[PBE] TiGeSi (space group No. 15), (100) facet, 10.6 Å film: density of states within about 0.2 eV of the Fermi level = 0.522 states/eV per atom
[LDA] CuIn4 (space group No. 68), (110) facet, 11.0 Å film: density of states within about 0.2 eV of the Fermi level = 0.383 states/eV per atom
[r2SCAN+rVV10] aluminium antimonide, slab model of the (100) surface, about 14 Å thick, with As for the outermost Sb (remark: doubtful): density of states within about 0.2 eV of the Fermi level = 0.395 states/eV per atom
[PBEsol] TaCo2Al (space group No. 123): density of states within about 0.2 eV of the Fermi level = 0.720 states/eV per atom, mean Fermi velocity = 3.742 10⁵ m/s
[r²SCAN] SrCu2N2 (space group No. 10), (110) facet, 12.5 Å film: density of states within about 0.2 eV of the Fermi level = 0.672 states/eV per atom
[rev-vdW-DF2] Mo3ReS5Te3 (space group No. 8), ultrathin sheet, 1 layer: density of states within about 0.2 eV of the Fermi level = 0.446 states/eV per atom
[PBE] FePtNi2 (space group Pmmm): density of states within about 0.2 eV of the Fermi level = 1.018 states/eV per atom, mean Fermi velocity = 2.777 10⁵ m/s, spin polarisation near the Fermi level = -53.14 %, largest spin moment on one atom = 2.807 μB
[LDA] β-tin Si (space group I41/amd), (110) surface, 11.9 Å film (remark: doubtful: the k-mesh, or the interpolation on it, may be too coarse): density of states within about 0.2 eV of the Fermi level = 0.428 states/eV per atom